monoclinic ZrO2, Ru substituting for Zr, charge +1, spin 3/2, about C1 symmetry, nucleus: Zr with 7 O at 2.04 to 2.25 Å, 3.2 Å from the atom with the most spin / PBEsol on HSE06 geometries (remark: hardly checked against measurements for such a metal; the isotropic part lacks core polarization) / anisotropic component (A∥ − A_iso)/2 of the ⁹¹Zr hyperfine tensor: -1.16 MHz
Sb at the Σ19 (116)[1-10] symmetric tilt grain boundary in bcc Mo, one solute atom per 0.61 nm² / DFT (r2SCAN) (remark: only its sign was checked against measurements) / Rice-Wang embrittlement energy per solute atom, signed negative for embrittlers and positive for cohesion enhancers, solute at its lowest-energy site on either fracture surface: -2.22 eV / segregation-induced change in ideal work of fracture per unit area, solute at its most stable site on either fracture surface: -0.58 J m⁻²
ferroelectric orthorhombic HfO2, N substituting for O complexed with Sr substituting for Hf, charge 0, spin 1/2, on the O site with 3 Hf at a mean 2.10 Å, about C1 symmetry / PBEsol on HSE06 geometries (remark: the electron may be partly the host's own) / total spin population on the Hf atoms: 0.02 electrons / total spin population on the N atoms: 0.67 electrons / total spin population on the O atoms: 0.31 electrons / total spin population on the Sr atoms: 0.00 electrons
amorphous InGaZnO_x (In/Ga/Zn molar ratio 2/1/3), H atom (neighbours Zn at 1.67 Å (which has 3 O), In at 1.91 Å (4 O); nearest O at 2.94 and 2.95 Å) at an O vacancy holding one H (charge +1; as H on metal; the missing O was bonded to 1 In and 2 Zn; nearest metals Zn at 1.8 Å, In at 2.0 Å, Zn at 2.6 Å, Zn at 3.4 Å and Zn at 3.4 Å) / LAK on r2SCAN geometries (remark: such values missed their lab check, which had only other elements; a learned potential made the glass) / ²H C_Q: 0.055 MHz / η (EFG): 0.52
clean Cu(111) surface, N atom (bonded to 2 C and As, and to Cu of the surface) of intact adsorbed As(NMe2)3, coverage 1.14 per nm² / RPBE ΔSCF on r2SCAN+rVV10 geometries (remark: its lab check passed, but had no case like this) / EB(N 1s) (EF = 0, calibrated to one experimental line): 398.98 eV
ordered Hf0.5Zr0.5O2 (Pc), C substituting for O complexed with Mg substituting for Hf, polar orthorhombic phase, Hf and Zr in alternate (001) planes, charge -1, spin 1/2, on the O site with 2 Hf and 1 Zr at a mean 2.11 Å, about C1 symmetry, nucleus: O with 2 Zr at 2.10 to 2.21 Å, 1 Mg at 2.17 Å and 1 Hf at 2.18 Å, 2.75 Å from the atom with the most spin / hybrid DFT (HSE06) / a_iso(¹⁷O): -21.0 MHz / electron–nuclear dipolar coupling constant T for ¹⁷O (A∥ = A_iso + 2T): -5.84 MHz / CQ(¹⁷O): 1.43 MHz / quadrupole asymmetry parameter: 0.70 / integrated spin magnetization in the atom's Voronoi volume: 0.042 electrons / atomic s spin population ρs (PAW sphere): 0.003 electrons
the gas-phase ligand exchange VOCl3 + SiH2I2 → VOCl2I + SiH2ClI / PW6B95-D3(BJ)//ωB97X-D3(BJ) (remark: not checked against measurements) / ΔHr(T = 298 K): -13.8 kJ/mol
titanium substituting for indium near the interface of amorphous HfO2 on amorphous In3GaZn2O8, 0.9 Å into the amorphous In3GaZn2O8 from interface 2, at a site bonded to 6 O / DFT (r2SCAN) (remark: one site in one model; shallow levels aren't counted) / stable charge state across the a-In3GaZn2O8 band gap: 1 e
α-cristobalite SiO2(101) surface with 4.9 single silanol groups per nm², Si atom (in C6H18ClInSbSi2; bonded to 3 C and Sb; one of 2 alike) of the adsorbed product of the step O-InCl2* + Sb(SiMe3)3 → O-InCl(Sb(SiMe3)2)* + SiMe3Cl (earlier: InCl3 monomer binds at O-H and loses Cl as HCl), coverage 0.61 per nm² / r2SCAN ΔSCF on r2SCAN+rVV10 geometries (remark: its lab check passed, but had no case like this; the product may have lower forms) / initial-state contribution to the Si 2p3/2 core-level shift relative to the substrate peak: -1.86 eV
GaN, native N interstitial complexed with a native N interstitial, charge 0, C1 symmetry, atom: one of the defect's two N, with 1 N and 2 Ga as neighbours / DFT (r2SCAN) / highest single-atom vibrational wavenumber with all other atoms frozen: 1165 1/cm / Einstein-oscillator wavenumber ν̃_E for one atom vibrating along its second-stiffest axis in an otherwise rigid lattice: 745 1/cm / lowest vibrational wavenumber from the single-atom partial Hessian (all other atoms frozen): 428 1/cm
amorphous gallium zinc oxide with an atomic Ga:Zn ratio of 1:2, O atom (bonded to 4 Zn; 3.27 Å from the defect) at interstitial H (charge +1; as a hydroxyl; nearest metals Zn at 2.4 Å, Zn at 2.4 Å, Zn at 2.4 Å, Ga at 2.6 Å and Zn at 2.8 Å) / HSE06 on r2SCAN geometries (remark: such values missed their lab check; a learned potential made the glass; includes a lasting rearrangement of the glass) / ¹⁷O quadrupole coupling constant (C_Q): -2.19 MHz
the aqueous oxidation of the Al-As bond of AlCl2(H2O)-AsH2 (a cluster model of AlAs) by H2O2, 3 further explicit waters, etchant at 1 mol/L, multistep oxidation / ωB97M-V/SMD//B3LYP-D4 (remark: this method missed its lab check; the change with temperature is unreliable; B3LYP-D4 and ωB97M-V disagree, so the saddle may be misplaced; probably too high, as this functional overestimates saddles with a long O-O bond; the metal has fewer neighbors than in many solids, so may react far more easily than its film; the metal may hold too few waters; ωB97M-V's barriers on metals are below measured ones) / largest free energy barrier at 80 °C measured from the reactants or any preceding minimum: 87.3 kJ/mol / log10 of the Eyring rate constant per bond (s⁻¹) at 80 °C and 1 M etchant: 0.0
gaseous CrI3, name: chromium triiodide / binary-encounter-Bethe (BEB) theory on G0W0 levels//ωB97X-D3(BJ) (remark: not checked against measurements) / maximum total EI cross section: 19.7 Å² / electron energy at the ionization cross section maximum: 58 eV
amorphous gallium zinc oxide with an atomic Ga:Zn ratio of 1:1, O atom (neighbours Ga at 1.86 Å (which has 5 O), Ga at 1.88 Å (4 O), Zn at 2.03 Å (5 O); 3.64 Å from the defect) at interstitial H (charge -1; as H on metal; nearest metals Zn at 1.6 Å, Zn at 1.8 Å, Ga at 3.1 Å, Ga at 3.2 Å and Zn at 3.3 Å) / HSE06 ΔSCF on r2SCAN geometries (remark: not checked against measurements; a learned potential made the glass; usually not the lowest form at this charge; without the cell's charged background, about 0.2 eV higher per unit of positive charge) / O 1s BE shift vs. mean O BE of the defect-free film: -0.69 eV
amorphous InGaZnO_x (In/Ga/Zn molar ratio 3/1/2), O atom (bonded to 1 In, 1 Ga and 1 Zn; 2.15 Å from the defect) at interstitial H (charge +1; as a hydroxyl; nearest metals Zn at 2.4 Å, In at 2.5 Å, Zn at 2.7 Å, In at 2.8 Å and Ga at 2.8 Å) / HSE06 on r2SCAN geometries (remark: such values missed their lab check; a learned potential made the glass; the sign means little, as η is near 1) / ¹⁷O quadrupole coupling constant (C_Q): 4.10 MHz
borosilicate glass with four B to 15 Si (modelled as Si30B8O72), one triplet O2 molecule, at one cell's lowest site, centred 3.15 Å from the nearest atom of the undisturbed glass, closest contact O to O 3.18 Å / rev-vdW-DF2 on r2SCAN+rVV10 geometries (remark: not checked against measurements; the glass is a bond-switching model; the search can miss sites where the gas takes an electron or reacts) / solution energy E_sol (gas-phase reference, negative = bound): -0.28 eV
rutile SnO2, Ga substituting for Sn complexed with Ga substituting for Sn, charge -1, spin 1/2, about Cs symmetry, nucleus: Sn with 6 O at 2.05 to 2.09 Å, 3.76 Å from the atom with the most spin / hybrid DFT (HSE06) (remark: the isotropic part lacks core polarization) / isotropic component of the tin-119 hyperfine tensor: 10.1 MHz / axial component b of the tin-119 hyperfine tensor (A∥ = A_iso + 2b): -0.44 MHz
a regular Hf-O bond near the interface of HfO2 on In-terminated InP(001), 3.0 Å into the amorphous HfO2 from interface 1, the upper cation-terminated (001) face of InP against HfO2, total charge 0, reaction: Hf-O + H2 → Hf-H + H-O / DFT (r2SCAN) (remark: one path at one site in one model; the bonds that change differ from those named; not checked against measurements) / forward activation energy: 0.51 eV / activation energy for the reverse reaction, Ea,r: 0.43 eV / EFS − EIS: 0.07 eV
F/Si(100)-(2×1) (1 ML, one F per dimer atom), N atom (in C8H24N4Zr; bonded to 2 C and Zr; one of 2 alike) of reacted Zr(NMe2)4 (split into C4H12F2N2Zr (with F2 from the slab, with no bond to the surface) and 2 × C2H6N (on Si)), coverage 0.85 per nm² / r2SCAN ΔSCF on r2SCAN+rVV10 geometries (remark: its lab check passed, but had no case like this; other products may be lower) / binding energy Eb of the nitrogen 1s level with respect to the vacuum level of the surface without adsorbates (calibrated to one measured line): 403.13 eV
beta-Si3N4 (P6_3/m), C substituting for Si complexed with a missing N atom, on the N site with 3 Si neighbours at a mean 1.73 Å, net spin 0 μB at charge +1 and 1 μB at charge 0 / DD-r2SCAN / total mass-weighted distortion ΔQ (+1/0): 1.11 amu^½ Å / largest atomic displacement between the +1 and 0 charge states: 0.22 angstrom
B on Si's site with added H near the interface of pseudomorphic Si0.75Ge0.25 on Si(001), 7.6 Å into the Si0.75Ge0.25 from interface 1 / DFT (r2SCAN) (remark: one site in one model; not checked against measurements) / H passivation (binding) energy vs. interstitial H at 8.3 Å depth in Si0.75Ge0.25, EF − E_VBM = 0 in Si0.75Ge0.25, positive if bound: 0.85 eV / binding energy (positive if bound) relative to interstitial H 8.3 Å into the Si0.75Ge0.25, Fermi level at mid-gap of Si0.75Ge0.25: 0.78 eV / binding energy (positive if bound) relative to interstitial H 8.3 Å into the Si0.75Ge0.25, Fermi level at the CBM of Si0.75Ge0.25: 0.21 eV
clean Al(100) surface, one impact of a neutral 25 eV Ar atom, incident along the normal, aimed at a point 0.1 Å from the highest Al atom, on a line that passes 0.10 Å from Al at the top and 1.90 Å from Al 2.1 Å below the top, slab at 0 K / r2SCAN molecular dynamics (remark: one trajectory, not a mean) / Ar projectile depth at deepest penetration (from the topmost host atom, positive downward): -0.41 angstrom / distance of closest approach between the projectile and any Al atom: 1.51 angstrom / max. recoil energy (target Al atoms): 18.41 eV
vacant N site near the boundary between Al2O3 and Al0.25Ga0.75N(0001), 6.1 Å into the Al0.25Ga0.75N from interface 2, the N face, (000-1), of Al0.25Ga0.75N against Al2O3, at a site bonded to 4 Ga / TASK (remark: one site in one model; the same calculation in HSE06 missed its lab check) / effective correlation energy U_eff at charge state +1: 2.51 eV / effective correlation energy U_eff at charge state 0: 0.01 eV
the aqueous cleavage of the Si-N bond of Si(OSi(OH)3)(OH)2-NHSiH3 (a cluster model of nitride with silica on it) by H2F3⁻, 3 further explicit waters, etchant at 1 mol/L, associative path / PBE0-D3(BJ)/SMD//B3LYP-D4 (remark: this method missed its lab check; the change with temperature is unreliable; ωB97M-V's Si-N barriers are far below those from measured etch rates) / log10 of the Eyring rate constant per bond (s⁻¹) at 80 °C and 1 M etchant: 5.5